First-principles data

When Cu3 Sc1 Zn2 (P63/mmc, hexagonal) is calculated with r2SCAN meta-GGA, the CIELAB lightness L* is 81, the a* value is 2, the color parameter b* is 16 and the C* is 16.

We ran r2SCAN meta-GGA on Al2 Ga8 La3 Ni1 (Pmmm, orthorhombic) and found that its CIELAB lightness L* is 78, its a* value is -1, its color parameter b* is 2 and its C* is 2.

When titanium monotelluride (P-6m2, hexagonal) is calculated with r2SCAN meta-GGA, the CIELAB lightness L* is 72, the a* value is 3, the color parameter b* is 0.00 and the C* is 3.

When As3 La8 S1 Se4 (R-3m, rhombohedral) is calculated with r2SCAN+rVV10, the CIELAB lightness L* is 50, the a* value is -12, the color parameter b* is -10 and the C* is 16.

We ran r2SCAN meta-GGA on Ca1 Ir2 Ti2 (I4/mmm, tetragonal) and found that its CIELAB lightness L* is 71, its a* value is 0.00, its color parameter b* is 0.00 and its C* is 0.00.

We ran r2SCAN meta-GGA on Al3 Co1 Sn2 Zr3 (P-62m, hexagonal) and found that its CIELAB lightness L* is 75, its a* value is 3, its color parameter b* is 0.00 and its C* is 3.

When Au1 Mg1 Rh1 Y1 (F-43m, cubic) is calculated with r2SCAN meta-GGA, the CIELAB lightness L* is 78, the a* value is 1, the color parameter b* is 9 and the C* is 9.

We ran r2SCAN+rVV10 on tantalum trisulfide (P21/m, monoclinic) and found that its CIELAB lightness L* is 70, its a* value is 0.00, its color parameter b* is 12 and its C* is 12.

We ran r2SCAN meta-GGA on S8 Y7 (Fm-3m, cubic) and found that its CIELAB lightness L* is 68, its a* value is 22, its color parameter b* is 74 and its C* is 78.

We ran r2SCAN meta-GGA on B2 Co1 Ni1 Y1 (I-4m2, tetragonal) and found that its CIELAB lightness L* is 73, its a* value is 5, its color parameter b* is 0.00 and its C* is 5.

We ran r2SCAN meta-GGA on ThCr2Si2-type TlCo2S2 (I4/mmm) and found that its CIELAB lightness L* is 70, its a* value is -5, its color parameter b* is 13 and its C* is 14.

When Co1 Fe1 La2 (R3m, rhombohedral) is calculated with r2SCAN+rVV10, the CIELAB lightness L* is 79, the a* value is 1, the color parameter b* is 1 and the C* is 1.

We ran r2SCAN meta-GGA on Ga6 Sn2 Zn1 (C2/m, monoclinic) and found that its CIELAB lightness L* is 91, its a* value is 1, its color parameter b* is 0.00 and its C* is 1.

When Li2 Sr3 Tl1 (P-3m1, trigonal) is calculated with r2SCAN meta-GGA, the CIELAB lightness L* is 79, the a* value is -5, the color parameter b* is -2 and the C* is 5.

When Y2Ir3PtGe4 (P-4m2) is calculated with r2SCAN meta-GGA, the CIELAB lightness L* is 74, the a* value is 4, the color parameter b* is 7 and the C* is 8.

When Ag1 F6 Ni3 O2 (P-3m1, trigonal) is calculated with r2SCAN+U, the CIELAB lightness L* is 58, the a* value is -5, the color parameter b* is 33 and the C* is 34.